DFT results

* one Cl atom on free-standing monolayer h-BN, four-atom hole around one B (that B and its three neighbours removed), in its as-landed position: rev-vdW-DF2 on r²SCAN+rVV10 geometries (remark: bonds of the sheet break open) net magnetic moment 1 Bohr magnetons
* amorphous In-Ga-Zn oxide (In:Ga:Zn = 4:1:1), Ga atom (bonded to 4 O at 1.82 to 1.88 Å), defect-free, quenched sample 7: HSE06 on r²SCAN geometries (remark: such values missed their lab check; a learned potential made the glass) C_Q (e²qQ/h) of ⁷¹Ga 11.8 MHz
* α-cristobalite SiO2(101) with 4.9 single silanols per nm², surface O atom (bonded to H and Si, and to In of the adsorbate; donating an H bond to O; 0.1 Å below the adsorbate-free surface's top heavy atom) beside intact adsorbed InBr3, coverage 0.61 per nm²: r²SCAN+rVV10 O–H bond length 0.98 Å, O–Si bond length 1.67 Å, length of the O-In bond to the adsorbed species 2.23 Å, H-to-acceptor separation in the H bond donated to oxygen 2.06 Å
* H-passivated Si(100)-(2×1), each dimer atom bonded to one H, reaction Si-H* + Co(iPr-amd)2 → Si-Co(iPr-amd)* + HiPr-amd (ligand exchange on a hydrogen-ended surface; iPr-amd = N,N'-diisopropylacetamidinato), surface supercell of 1.18 nm²: r²SCAN+rVV10 (remark: not checked against measurements) desorption energy of the gas-phase product 1.57 eV
* clean CoSi$_2$(111) surface with Si–Co–Si trilayer termination, Cl atom (bonded to Mo, and to Si of the surface; one of 2 alike) of intact adsorbed MoCl5, θ = 0.91 nm⁻²: PBEsol ΔSCF on r²SCAN+rVV10 geometries (remark: its lab check passed, but had no case like this; at best metastable, as a reacted form is lower) Cl 2p3/2 BE (vs. E$_F$, one-point calibration to experiment) 198.97 eV
* hydroxylated monoclinic HfO$_2$($\bar{1}$11) surface bearing 2.3 terminal OH and 2.3 bridging OH per nm², reaction O-H* + AlMeCl2 → O-AlCl2* + CH4 (first ligand exchange), simulation cell of area 1.31 nm²: r²SCAN+rVV10 Al–O interatomic distance for the new bond in the product structure 1.79 Å
* amorphous In-Zn oxide (In:Zn = 5:1), In atom (neighbours O at 2.10, 2.15, 2.16 and 2.23 Å; H at 1.86 Å; nearest metal Zn at 3.10 Å; 1.86 Å from the defect) at an O vacancy holding one H (charge 0; as H on metal; the missing O was bonded to 3 In; nearest metals In at 2.1 Å, In at 2.1 Å, In at 2.2 Å, In at 3.1 Å and Zn at 3.5 Å): LAK on r²SCAN geometries (remark: a learned potential made the glass; the structure isn't a minimum in HSE06; it may ionize in a larger cell; this form is never the stable one in HSE06) site-projected s spin magnetisation (PAW sphere) 0.007 electrons, α minus β p-electron population in the atom's PAW sphere 0.011 electrons, local d spin magnetization in the PAW sphere 0.002 electrons
* Mo_Sn-doped Zn$_2$SnO$_4$ (P$_{4122}$) at 25% site fraction, 3.1×10²¹ Mo/cm³, without spin-orbit coupling, periodic arrangement of neutral dopant atoms, undoped bulk r2SCAN cell dimensions: LAK on r²SCAN geometries (remark: not checked against measurements) Mo-projected weight of the conduction-band edge 16 %, E$_c$(minority spin) − E$_c$(majority spin) 0.071 eV
* polar orthorhombic (Pca21) Hf0.5Zr0.5O2 with Sr on 3.12% of the cation sites and compensating vacancies on 1.56% of the O sites, clamped to the polar phase's (001) plane at +1% biaxial strain, in its own lowest orientation, one quasi-random Zr16Hf15SrO63 cell: r²SCAN+rVV10 crystal volume per cation-sublattice site 34.02 Å³, in-plane film stress, averaged over the two in-plane directions (tensile > 0) 2.2 GPa
* pristine (0001) facet of Ti, ordered monolayer of the thiol C10H5F17S (R-SH → RS* + ½ H2, R = 1H,1H,2H,2H-perfluorodecyl), 1-molecule cell, 2.25 molecules/nm²: BEEF-vdW on rev-vdW-DF2 geometries (remark: not checked against measurements; r2SCAN+rVV10's magnetism here may be an artefact) work function Φ of the uncoated substrate 4.53 eV
* the aqueous cleavage of the In-N bond of InCl2(H2O)-NHIn(OH)2(H2O) (a cluster model of InN) by HF, 3 further explicit waters, etchant at 1 mol/L, a path on which the metal first binds the new group: LC-ωPBE-D3(BJ)/SMD//B3LYP-D4 (remark: this method missed its lab check; the change with temperature is unreliable; the metal has fewer neighbors than in many solids, so may react far more easily than its film; the metal may hold too few waters; ωB97M-V's barriers on metals are below measured ones; forms with a further bridge, which can be much lower, were left out) log₁₀(k$_{TST}$/s⁻¹) per bond (80 °C, [etchant] = 1 M) 4.1
* hydroxylated bixbyite In$_2$O$_3$(111) (3.4 bridging OH nm⁻²), reaction OH* + H2O2 → OOH* + H2O (surface group's replacement), surface supercell of 1.78 nm²: rev-vdW-DF2//r²SCAN+rVV10 (remark: not checked against measurements) adsorption energy before reaction (negative if bound) -1.32 eV, reaction energy ΔE, separated reactants → separated products -0.33 eV, E$_{rxn}$ with the gaseous product still adsorbed, relative to the separated reactants -0.95 eV, desorption energy of the gas-phase product 0.62 eV
* TiN (titanium nitride) (space group Fm$\bar{3}$m), interstitial C atom (C$_{\mathrm{i}}$), minimum-energy C_N kick-out configuration, C adjacent to 1 N, N host atoms displaced from lattice sites: r2SCAN meta-GGA (remark: rough, from a coarse k-mesh) relaxation volume ΔV$_{rel}$ 12.0 Å³
* w-indium nitride, W substituting for In (W$_{\mathrm{In}}$), defect charge +3, concentration 1e20 cm⁻³, carrier-phonon scattering not included: HSE06 (partly with r²SCAN force constants) + T-matrix and Boltzmann transport (remark: the same calculation in r2SCAN missed its lab check on dopants that give free carriers; the defect's scattering is probably a little low; from a small supercell, whose images affect the defect strongly) average inverse phonon lifetime due to defects at 0.5 THz 0.025 ns⁻¹, average inverse phonon lifetime due to defects at 1 THz 0.45 ns⁻¹, average inverse phonon lifetime due to defects at 1.5 THz 2.8 ns⁻¹, average inverse phonon lifetime due to defects at 2 THz 11 ns⁻¹, average inverse phonon lifetime due to defects at 3 THz 68 ns⁻¹, average inverse phonon lifetime due to defects at 4 THz 73 ns⁻¹
* TaP (tantalum phosphide) (space group I4$_1$md), decohesion between adjacent (001) planes, NbAs-type, cleaved between atomic layers 1.90 Å apart to give Ta- and P-terminated surfaces: r2SCAN meta-GGA (remark: not checked against measurements; r2SCAN probably overstates the clean faces' magnetism; the clean faces are a reconstruction, which may need heat to form) Griffith work of fracture after relaxation in a 1×1 in-plane cell (both fracture surfaces together) 3.57 J m-2
* monoclinic zirconia, Y substituting for Zr (Y$_{\mathrm{Zr}}$), charge +1, spin 1, about C1 symmetry, nucleus: O with 2 Zr at 2.01 to 2.14 Å and 1 Y at 2.17 Å, 2.83 Å from the atom with the most spin: PBEsol on HSE06 geometries (remark: a lower, rearranged state exists) isotropic part of the ¹⁷O hyperfine tensor -2.94 MHz, anisotropic ¹⁷O hyperfine coupling constant b (A∥ = a + 2b) -4.78 MHz, nuclear quadrupole coupling constant of ¹⁷O -1.01 MHz, net spin within the atom's Voronoi cell 0.071 electrons